Computed values

When orthorhombic Ba6Au3SbAs2 (Immm, orthorhombic) is calculated with r2SCAN, the Hill-averaged shear modulus G_H is 21.12 GPa, the Hill-averaged Young's modulus is 53.28 GPa, the formation energy referenced to the Fm-3m phases of Ba2AuSb and Ba2AuAs is 0.883 meV per atom, the ν (Hill average) is 0.261, the longitudinal wave speed c_L in a polycrystal is 3.034 km s⁻¹ and the transverse elastic wave velocity in the polycrystal is 1.725 km s⁻¹.
We ran PBEsol on tetragonal MgZr2Pt (P4mm, tetragonal) and found that its single-crystal elastic constant C13 is 79.21 GPa, its single-crystal elastic constant C33 is 107.3 GPa, its single-crystal elastic constant C44 is 69.83 GPa, its ν (Hill average) is 0.289, its longitudinal wave speed c_L in a polycrystal is 4.387 km s⁻¹ and its transverse elastic wave velocity in the polycrystal is 2.388 km s⁻¹.
When Y4ScAs5 (I4/m) is calculated with PBEsol, the formation enthalpy is -1.54 eV atom⁻¹.
When the (100) surface plane of tetragonal CaAuCuGe2 (I-4m2, tetragonal) (8.5 Å thick) is calculated with HSE03 (remark: doubtful), the DOS near E_F (about ±0.2 eV) is 0.349 states/eV per atom.